Computed values

PBEsol on r2SCAN geometries run on metal-insulator-metal stack (amorphous HfO2, TiN(001) electrodes, O excess of 5.2 atoms/nm²), interstitial F (2.3 Å into the electrode from the electrode's outer plane; nearest its centre are F at 0.0 Å, Ti at 2.2 Å and Ti at 2.2 Å) in a stack (remark: atoms' shifts narrowly missed their lab check; one small model of the interface; the stack has a lower, rebuilt form; includes a wider rearrangement of the stack; atoms move off their sites; a lower structure may be missing) finished: defect-induced Ti 2p core-level binding energy shift (initial-state approximation, mean of 2 atoms at 2.2 Å from the defect centre) = -0.06 eV, defect-induced initial-state Ti 2p binding-energy shift for one atom 2.3 Å from the defect center (lower-valued of 2 site types at that distance) = 0.00 eV, defect-induced Ti 2p core-level binding energy shift (initial-state approximation, single atom at 2.3 Å from the defect centre, higher-valued of 2 groups there) = 0.06 eV, defect-induced initial-state Ti 2p CLS of a single atom at 2.4 Å from the centre of the defect = -0.03 eV, defect-induced initial-state N 1s CLS of a single atom at 2.6 Å from the centre of the defect = 0.13 eV, defect-induced initial-state N 1s CLS of a single atom at 2.8 Å from the centre of the defect = 0.05 eV